Computed values

Formula  Space group  Case  Functional  Remark  log₁₀ c_v for 50% I trapping at 100 °C (c_v in vacancies per host atom)  log₁₀ c_v for 50% I trapping at 400 °C (c_v in vacancies per host atom)  log₁₀ c_v for 50% I trapping at 800 °C (c_v in vacancies per host atom)
Ni  Fm-3m  I trapped at a vacancy, ferromagnetic  r²SCAN on rescaled RPBE geometries  not checked against measurements; the lowest interstitial has a host atom off its site, which may take a high barrier to reach; in the undisturbed crystal it would dissolve less, bind to vacancies more strongly and perhaps move faster; the small cell strains the interstitial, raising its energy; this functional tends to overestimate metals' moments  -83.2  -45.5  -28.0
RuSi  Pm-3m, no. 221  V_Ru–I complex  r²SCAN+rVV10 on rescaled r²SCAN geometries  not checked against measurements; the small cell strains the interstitial, raising its energy  -67.3  -37.0  -22.9
TiAlN2  I41/amd  I trapped at a vacancy of N  r²SCAN  not checked against measurements; the small cell strains the interstitial, raising its energy; the small cell strains the trapped impurity, raising its energy  -79.2  -43.7  -27.3